| compound | symmetry | method | result | experiment |
|---|---|---|---|---|
| ScMnNi2P2 | Pmc21 | PET-OMat-S (machine-learned potential) | shear modulus (Hill average) 72.28 GPa; Young's modulus (Hill average) 181.4 GPa | - |
| cubic Mg₃ZnO₄ | Pm3̄m, cubic | rigid-ion Morse (force field) | shear modulus (Hill average) 103.5 GPa; Young's modulus (Hill average) 258.8 GPa; energy of mixing from ZnO and MgO in the Fm-3m structure 2.529 meV/atom; Poisson's ratio (Hill average) 0.251; longitudinal speed of sound in a polycrystal 8.346 km/s; transverse speed of sound in a polycrystal 4.815 km/s | - |
| SiC3 | Imm2 | PET-OMat-S (machine-learned potential) | shear modulus (Hill average) 217.8 GPa; Young's modulus (Hill average) 508.1 GPa; energy of mixing from Si and C in the P63/mmc structure 297.3 meV/atom; Poisson's ratio (Hill average) 0.167; Vickers hardness (empirical estimate) 32.88 GPa; longitudinal speed of sound in a polycrystal 12.91 km/s | - |
| monoclinic InScAlN₃ | Cm, monoclinic | PET-OMat-S+D3(BJ) (machine-learned potential) | shear modulus (Hill average) 63.37 GPa; Young's modulus (Hill average) 166.8 GPa; highest zone-centre vibration of the computed cell 731.5 cm⁻¹; Poisson's ratio (Hill average) 0.316; longitudinal speed of sound in a polycrystal 7.033 km/s; transverse speed of sound in a polycrystal 3.646 km/s | - |
| trigonal Mo₂WO₉ | P3̄m1, trigonal | MACE-MPA-0 (machine-learned potential) | shear modulus (Hill average) 109.4 GPa; Young's modulus (Hill average) 276.5 GPa; highest zone-centre vibration of the computed cell 978.4 cm⁻¹ | - |
| monoclinic Ge₃Si₃N₈ | Cc, monoclinic | DFT (PBE) | shear modulus (Hill average) 107.9 GPa; Young's modulus (Hill average) 272.3 GPa | - |
| monoclinic HfSnO₄ | C2/m, monoclinic | SevenNet-l3i5 (machine-learned potential) | shear modulus (Hill average) 44.70 GPa; Young's modulus (Hill average) 123.0 GPa; Poisson's ratio (Hill average) 0.375; longitudinal speed of sound in a polycrystal 5.639 km/s; transverse speed of sound in a polycrystal 2.520 km/s; elastic Debye temperature 349.5 K | - |
| rhombohedral Pb₈Se₃STe₄ | R3̄m, rhombohedral | MACE-MPA-0 (machine-learned potential) | shear modulus (Hill average) 21.46 GPa; Young's modulus (Hill average) 54.89 GPa; elastic constant C11 68.12 GPa; elastic constant C12 23.80 GPa; elastic constant C13 32.11 GPa; elastic constant C33 60.72 GPa | - |
| Ge4SSe3 | Pm | rev-vdW-DF2 | shear modulus (Hill average) 19.62 GPa; Young's modulus (Hill average) 48.04 GPa; Poisson's ratio (Hill average) 0.224 | - |
| rock-salt calcium monoselenide | - | PET-MAD-S 1.6 (machine-learned potential) | shear modulus (Hill average) 34.92 GPa; Young's modulus (Hill average) 85.35 GPa; elastic constant C11 112.8 GPa; elastic constant C12 20.33 GPa; elastic constant C44 28.91 GPa; Poisson's ratio (Hill average) 0.222 | - |
| Cd6TeSSe4 | Cm | Stillinger-Weber (force field) | shear modulus (Hill average) 29.87 GPa; Young's modulus (Hill average) 75.30 GPa; highest zone-centre vibration of the computed cell 351.9 cm⁻¹; energy of mixing from Cd3SSe2 and Cd3TeSe2 in the Cmc21 structure 2.277 meV/atom; Poisson's ratio (Hill average) 0.260; longitudinal speed of sound in a polycrystal 4.038 km/s | - |
| tetragonal Cd₂SeS | P4̄m2, tetragonal | PET-MAD-S 1.6 (machine-learned potential) | shear modulus (Hill average) 14.97 GPa; Young's modulus (Hill average) 41.14 GPa; energy of mixing from CdSe and CdS in the F-43m structure 4.526 meV/atom; Poisson's ratio (Hill average) 0.374; longitudinal speed of sound in a polycrystal 3.796 km/s; transverse speed of sound in a polycrystal 1.704 km/s | - |
| cubic wolfram (W) | Im3̄m, cubic | MACE-MPA-0 (machine-learned potential) | shear modulus (Hill average) 150.8 GPa; Young's modulus (Hill average) 398.1 GPa; elastic constant C11 586.7 GPa; elastic constant C12 258.7 GPa; elastic constant C44 142.7 GPa; Poisson's ratio (Hill average) 0.320 | shear modulus = 150 GPa (soft), Young's modulus = 410 GPa (wire), C11 = 523 GPa (bcc, single crystal, 298 K), C12 = 198 GPa (cubic, single crystal, 293 K), C44 = 151.5 GPa (single crystal), Poisson's ratio = 0.283 (298 K) |
| orthorhombic Cs₂Pb₂ICl₃Br₂ | Fmmm, orthorhombic | SevenNet-0 (machine-learned potential) | shear modulus (Hill average) 7.30 GPa; Young's modulus (Hill average) 19.56 GPa; highest zone-centre vibration of the computed cell 228.3 cm⁻¹ | - |
| TiNb5CrWC4 | Pm | PET-OMat-S (machine-learned potential) | shear modulus (Hill average) 102.8 GPa; Young's modulus (Hill average) 267.9 GPa; highest zone-centre vibration of the computed cell 668.4 cm⁻¹; energy of mixing from TiNb5W2C4 and TiNb5Cr2C4 in the Pm structure 6.786 meV/atom | - |
| triclinic Zr₂Br₅Cl₃ | P1, triclinic | PET-MAD-S 1.6+D3(BJ) (machine-learned potential) | shear modulus (Hill average) 7.44 GPa; Young's modulus (Hill average) 18.61 GPa; highest zone-centre vibration of the computed cell 376.3 cm⁻¹; energy of mixing from ZrCl4 and ZrBr4 in the P2/c structure -0.933 meV/atom; Poisson's ratio (Hill average) 0.250 | - |